First-principles data

formula & case & method & remark & energy of the initial state relative to the neutral site alone and a free H atom [eV] \\
\hline
O vacancy near the SiO2/Si0.5Ge0.5(001) interface, with Si0.5Ge0.5 strained to Si & 5.7 Å into the amorphous SiO2 from interface 1, total charge 0, reaction: Si-Si + a free H atom → Si• + H-Si, or a bridge of H & RPBE & one path at one site in one model; the start is hardly a minimum; not checked against measurements & 0.12 \\